{"compound": "clean α-Al2O3(0001) surface", "system": "C atom (bonded to 3 H and C; one of 2 alike) of intact adsorbed AlMe2(OiPr), adsorption density 0.73 nm⁻²", "method": "HSE06 ΔSCF on r²SCAN+rVV10 geometries", "remark": "not checked against measurements; at best metastable, as a reacted form is lower", "C 1s core-level shift (CLS) referenced to the C atom with 3 H and one C as neighbors in an isolated AlMe2(OiPr) molecule [eV]": -0.26}
{"compound": "dried amorphous SiO2 substrate with exposed, strained silicon sites and 1.4 × 10¹⁴ free OH groups per cm²", "system": "C atom (in C5HF6O2; bonded to 3 F and C; C-F 1.33 to 1.35 Å, C-C 1.52 Å) of reacted hexafluoroacetylacetone (enol) (split into C5HF6O2 (on Si) and H (on O)), adsorption density 0.69 nm⁻²", "method": "HSE06 ΔSCF on r²SCAN+rVV10 geometries", "remark": "not checked against measurements; one small patch, and a learned potential made the glass; the surface is metastable, as it has a lower form; other products may be lower", "C 1s binding energy shift relative to gas-phase Hhfac (C bonded to 3 F and C, at 1.32, 1.34, 1.35 and 1.54 Å from its heavy neighbors) [eV]": -0.34}
{"compound": "Ru(0001) (clean surface)", "system": "C atom (in C9H15Pt; bonded to 3 C and Pt) of the adsorbed product of the step Pt(MeCp)Me3 → C9H15Pt* + H* (Pt(MeCp)Me3 dissociates at a C-H bond of the ring's methyl), adsorption density 0.99 nm⁻²", "method": "PBEsol ΔSCF on r²SCAN+rVV10 geometries", "remark": "not checked against measurements; the product may have lower forms", "core-level C 1s binding-energy shift (relative to C bonded to 3 C and Pt in gaseous Pt(MeCp)Me3, after adding the adsorbate-free surface's work function) [eV]": 0.00}
{"compound": "baddeleyite-type hafnium dioxide", "system": "vacancy-carbon pair (V_O–C_O), charge -2, on the O site with 4 Hf at 2.14 to 2.25 Å, atom: C with 4 Hf at 2.08 to 2.15 Å and 1 O at 2.63 Å, part of the defect", "method": "HSE06 ΔSCF on r²SCAN geometries", "remark": "such values missed their lab check", "C 1s core-level shift with respect to the carbon interstitial in the +4 charge state [eV]": -12.47}
{"compound": "bare (110) face of NiAl", "system": "C atom (in CF; bonded to F, and to 2 Ni and 2 Al of the surface) of reacted CF2 (split into CF (on Al and Ni) and F (on Al)), adsorption density 1.08 nm⁻²", "method": "PBEsol ΔSCF on r²SCAN+rVV10 geometries", "remark": "not checked against measurements; other products may be lower", "ΔBE(C 1s) vs. C bonded to 2 F in gas-phase CF2, after adding the work function Φ of the adsorbate-free surface [eV]": -8.59}
{"compound": "Cl/Si(100)-(2×1) (1 ML, one Cl per dimer atom)", "system": "C atom (in C3H6O; bonded to 3 H and C; one of 2 alike) of reacted acetone (inserted into a surface Si-Si bond), adsorption density 0.85 nm⁻²", "method": "r²SCAN ΔSCF on r²SCAN+rVV10 geometries", "remark": "not checked against measurements; other products may be lower", "core-level C 1s binding-energy shift (relative to C bonded to 3 H and C in gaseous acetone) [eV]": -1.38, "initial-state part of the C 1s shift (relative to C bonded to 3 H and C in gaseous acetone) [eV]": 0.51, "final-state (screening) part of the C 1s shift (relative to C bonded to 3 H and C in gaseous acetone) [eV]": -1.89}